Computed values

With DD-RSH-CAM with spin-orbit coupling, we obtain for ordered Sn0.75Ge0.25O2 [P3221] a theoretical band gap of 5.69 eV.
With r²SCAN+U, we obtain for NiSnF4 (nickel tin fluoride) [P-1] a theoretical smallest direct gap of 3.57 eV.
When Ga2S3 (Cc) is measured, the band gap is 3.2 eV. With evGW0, we obtain for Ga2S3 (gallium sulfide) [P-3m1] a theoretical band gap of 1.16 eV.
Calculations on MnRh4 [I4/m] with r2SCAN meta-GGA yield a calculated density of 11.29 g/cm³, an E_compound − E_competing phases of 13 meV atom⁻¹, an E_coh of 5.17 eV/atom and a D(E_F) of 1.15 per eV per atom.
Calculations on Nb3Se2 (niobium selenide) [I4/mmm] with r2SCAN meta-GGA yield a ρ(300 K) for 8 nm × 8 nm wire (r2SCAN, SOC-corrected where applicable) of 32.0 micro-ohm cm, an electron transport relaxation time τ_tr at 300 K (Drude model, r2SCAN, incl. any SOC correction) of 10.6 fs, a ρ_ph(77 K) from Ziman's formula (r2SCAN, with any SOC correction) of 4.09 micro-ohm cm, a Drude plasma frequency calculated with r2SCAN of 4.10 eV, a r2SCAN phonon-limited temperature coefficient of resistivity α at 300 K with any correction for spin-orbit coupling of 0.364 % per K and a r2SCAN electrical resistivity anisotropy ratio (max/min, including any SOC correction) of 21.37.
With r2SCAN meta-GGA, we obtain for Sc3Ir2Cu intermetallic [Cmmm] a calculated density of 9.66 g/cm³, an E_compound − E_competing phases of 14 meV atom⁻¹, an E_coh of 5.89 eV/atom and a D(E_F) of 0.51 per eV per atom.
With HSE06 hybrid DFT, we obtain for CdGaAsS [R3m] a theoretical smallest direct gap of 1.47 eV.
Calculations on MgTiN2 (magnesium titanium nitride) [P2/c] (temperature: 300) with Boltzmann equation in r²SCAN yield a mean phonon thermal conductivity at 300 K calculated with the r2SCAN functional of 6.25 W/(m·K), a lattice thermal conductivity along the least conductive direction at 300 K (BTE, r2SCAN) of 4.15 W/(m·K), a κ_L,max/κ_L,min at 300 K (r2SCAN, BTE) of 1.82, an average frequency-normalised phonon linewidth at 300 K (Boltzmann transport, r2SCAN) of 4.87 % and a ratio of coherence conductivity κ_c to total lattice thermal conductivity κ_L at 300 K (BTE with the r2SCAN functional) of 11.19 %.
With r2SCAN meta-GGA, we obtain for BaCuO2 (barium copper oxide) [Cmcm] a formation enthalpy of -1.86 eV/atom.
Calculations on Ti2Ag intermetallic [I4/mmm] with r2SCAN meta-GGA yield an rms electron velocity at the Fermi level of 4.43 10⁵ m/s, a plasma frequency along the a axis of 3.69 eV, a b-axis plasma frequency of 3.69 eV and a plasma frequency ω_p along c of 4.49 eV.
Calculations on ScTiO [P3m1] with r2SCAN meta-GGA yield a V/N of 13.6 Å3/atom.
Calculations on the (10-1) surface of Sc6InS3 [P21/m] with r2SCAN meta-GGA yield a surface energy σ of 1.02 J/m^2.